{"formula": "an extra S atom in amorphous Ru50Ta50", "case": "in one cell, at the highest saddle of the easiest endless path, with nearby atoms Ru 2.30, Ta 2.32, Ta 2.34, Ta 2.41, Ru 2.64, Ta 2.66, Ta 2.89 Å away, without zero-point energy", "xc": "RPBE on rescaled r2SCAN geometries", "remark": "not checked against measurements; for H in metallic glasses such barriers are mostly above the measured ones; a learned potential made the glass", "activation energy Q_p for permeation from gaseous triplet S2 on a per-atom basis [eV]": 0.69, "diffusion barrier [eV]": 1.96}
{"formula": "N* on clean α-Al2O3(1-102)", "case": "adsorbate density 0.82 nm^-2", "xc": "rev-vdW-DF2//r2SCAN+rVV10", "remark": "not checked against measurements", "energy of adsorption, negative when adsorption is favorable [eV]": -1.13, "adsorption energy referenced to half a gas-phase N2 molecule [eV]": 4.02}